{"compound": "low-density non-crystalline InGaZnO4 (mass density 5.53 g/cm³)", "system": "In atom (neighbours O at 2.06, 2.06, 2.11, 2.13 and 2.23 Å; H at 2.11 Å; nearest metal Zn at 3.11 Å; 2.11 Å from the defect) at interstitial H (charge 0; as H on metal; nearest metals In at 2.1 Å, In at 2.7 Å, In at 2.8 Å, Zn at 3.0 Å and In at 3.4 Å)", "method": "HSE06 on r2SCAN geometries", "remark": "a learned potential made the glass; this form is never the stable one in HSE06", "net s spin on the atom (in its PAW sphere) [electrons]": -0.009, "net p spin on the atom (in its PAW sphere) [electrons]": -0.001, "net d spin on the atom (in its PAW sphere) [electrons]": 0.011}